RbNa2NpO5 (rubidium sodium neptunium oxide) (space group Immm) by r2SCAN → electron occupation of the 4p subshell per rubidium atom 5.9, barycentre of the filled part of the Rb 4p band referenced to the valence band edge E_v -9.49 eV, electron occupation of the 6d subshell per neptunium atom 1.8, barycentre of the filled part of the Np 6d band referenced to the valence band edge E_v -3.33 eV, electron occupation of the 5f subshell per neptunium atom 3.6, barycentre of the filled part of the Np 5f band referenced to the valence band edge E_v -2.08 eV
TmMn6Ga2Sn4 intermetallic (space group P6/mmm) by r2SCAN → electron occupation of the 4p subshell per gallium atom 2.7, centre of gravity of the occupied Ga 4p states with respect to the Fermi energy -2.93 eV, electron occupation of the 5s subshell per tin atom 1.5, centre of gravity of the occupied Sn 5s states with respect to the Fermi energy -7.53 eV, electron occupation of the 5p subshell per tin atom 2.9, centre of gravity of the occupied Sn 5p states with respect to the Fermi energy -3.39 eV
RuInSn (space group P4/nmm) by r2SCAN → electron occupation of the 4d subshell per ruthenium atom 7.6, centre of gravity of the occupied Ru 4d states with respect to the Fermi energy -2.13 eV, electron occupation of the 5s subshell per indium atom 1.1, centre of gravity of the occupied In 5s states with respect to the Fermi energy -5.98 eV, electron occupation of the 5p subshell per indium atom 1.9, centre of gravity of the occupied In 5p states with respect to the Fermi energy -3.76 eV
MnRhSn4 intermetallic (space group I422) by r2SCAN → electron occupation of the 3d subshell per manganese atom 5.7, centre of gravity of the occupied Mn 3d states with respect to the Fermi energy -2.91 eV, electron occupation of the 4d subshell per rhodium atom 8.5, centre of gravity of the occupied Rh 4d states with respect to the Fermi energy -2.90 eV, electron occupation of the 5s subshell per tin atom 1.5, centre of gravity of the occupied Sn 5s states with respect to the Fermi energy -7.30 eV
Cs8As2Te (space group Immm) by r2SCAN+rVV10 → electron occupation of the 5s subshell per tellurium atom 1.8, barycentre of the filled part of the Te 5s band referenced to the valence band edge E_v -10.60 eV, electron occupation of the 5p subshell per tellurium atom 5.4, barycentre of the filled part of the Te 5p band referenced to the valence band edge E_v -2.13 eV
Ag5AuSn (space group C2/c) by r2SCAN → electron occupation of the 4d subshell per silver atom 9.9, centre of gravity of the occupied Ag 4d states with respect to the Fermi energy -4.89 eV, electron occupation of the 5d subshell per gold atom 9.8, centre of gravity of the occupied Au 5d states with respect to the Fermi energy -4.15 eV, electron occupation of the 5s subshell per tin atom 1.7, centre of gravity of the occupied Sn 5s states with respect to the Fermi energy -7.34 eV
Ba8NiCu2 intermetallic (space group C2/m) by r2SCAN+rVV10 → electron occupation of the 5p subshell per barium atom 6.0, centre of gravity of the occupied Ba 5p states with respect to the Fermi energy -14.46 eV, electron occupation of the 3d subshell per nickel atom 9.2, centre of gravity of the occupied Ni 3d states with respect to the Fermi energy -1.65 eV, electron occupation of the 3d subshell per copper atom 9.9, centre of gravity of the occupied Cu 3d states with respect to the Fermi energy -2.92 eV
La2MgCu3 (space group P-3m1) by r2SCAN → electron occupation of the 5d subshell per lanthanum atom 2.7, centre of gravity of the occupied La 5d states with respect to the Fermi energy -1.94 eV, electron occupation of the 4f subshell per lanthanum atom 0.2, centre of gravity of the occupied La 4f states with respect to the Fermi energy -1.70 eV, electron occupation of the 3d subshell per copper atom 9.7, centre of gravity of the occupied Cu 3d states with respect to the Fermi energy -3.02 eV
BaAgAuTe2 (barium silver gold telluride) (space group Cmme) by r2SCAN+rVV10 → electron occupation of the 5s subshell per tellurium atom 1.8, barycentre of the filled part of the Te 5s band referenced to the valence band edge E_v -11.21 eV, electron occupation of the 5p subshell per tellurium atom 5.0, barycentre of the filled part of the Te 5p band referenced to the valence band edge E_v -2.59 eV
MgAl2Se2S2 (space group R-3m) by r2SCAN+rVV10 → electron occupation of the 3p subshell per aluminum atom 1.6, electron occupation of the 4p subshell per selenium atom 4.6, barycentre of the filled part of the Se 4p band referenced to the valence band edge E_v -2.86 eV, electron occupation of the 3p subshell per sulfur atom 5.1, barycentre of the filled part of the S 3p band referenced to the valence band edge E_v -1.93 eV
C8H12NNaO10 (space group P-1) by r2SCAN+rVV10 → electron occupation of the 1s subshell per hydrogen atom 0.4, barycentre of the filled part of the H 1s band referenced to the valence band edge E_v -5.95 eV
monoclinic FePO4 by r2SCAN+U → electron occupation of the 3d subshell per iron atom 5.6, barycentre of the filled part of the Fe 3d band referenced to the valence band edge E_v -5.38 eV, electron occupation of the 3p subshell per phosphorus atom 1.0, barycentre of the filled part of the P 3p band referenced to the valence band edge E_v -4.96 eV, electron occupation of the 2p subshell per oxygen atom 5.1, barycentre of the filled part of the O 2p band referenced to the valence band edge E_v -2.73 eV